Compound; Case; Functional; Remark; Initial-state chemical shift of the O 1s binding energy from its mean in the defect-free film [eV]; Defect-induced initial-state shift in the O 1s binding energy of the same atom [eV]
InGaZnO4 in the amorphous phase; "O atom (bonded to 3 Ga; 3.92 Å from the defect) at an O vacancy (charge 0; the missing O was bonded to 3 In and 1 Ga; nearest metals In at 1.5 Å, In at 2.1 Å, Ga at 2.5 Å, In at 2.8 Å and Ga at 3.5 Å)"; DFT-r2SCAN; "not checked against measurements; a learned potential made the glass; with the core hole its sign may differ"; 0.70; -0.04